Calculated properties

Crystal & Space group & Case & Theory & Result \\
\hline
(100) Cr$_8$N surface & P4$_2$/mnm, #136 & 12.4 Å slab & r2SCAN & average distance from each atom to its closest neighbor 2.106 Å; geometric slab thickness excluding atomic radii 10.90 Å; shortest nearest-neighbor distance 1.843 Å \\
(001) CoRh surface & C2/m, #12 & 12.9 Å slab & PBEsol & average distance from each atom to its closest neighbor 2.497 Å; geometric slab thickness excluding atomic radii 11.66 Å; shortest nearest-neighbor distance 2.455 Å \\
(110) GaNiSc$_2$ surface & P4/mmm, #123 & 4.5 Å slab & r2SCAN & average distance from each atom to its closest neighbor 2.554 Å; geometric slab thickness excluding atomic radii 2.384 Å; shortest nearest-neighbor distance 2.454 Å \\
Au$_5$Cu$_4$ & - & thin (001)-oriented layer, roughly 7 Å in thickness, outermost Au sites occupied by Li & PBEsol & average distance from each atom to its closest neighbor 2.546 Å; vertical height h between the lowest and highest atoms 5.418 Å \\